r2SCAN meta-GGA predicts that the point defect Y_Zn in GaInZnO4 in R3m, No. 160 (ordered host, defect in charge state +1) has an Y displacement from the ideal lattice site of 0.01 angstrom.
r2SCAN meta-GGA gives the point defect Y_Ge in diamond-cubic Ge (charge state -1, Y relaxed off-center) an Y displacement from the ideal lattice site of 0.97 angstrom.
r2SCAN meta-GGA predicts that the point defect Y_Ga in zinc blende GaAs in F-43m, No. 216 (neutral charge state) has an Y displacement from the ideal lattice site of 0.00 angstrom.
r2SCAN meta-GGA predicts that the point defect Y_Al in alpha-Al2O3 (neutral charge state) has an Y displacement from the ideal lattice site of 0.32 angstrom.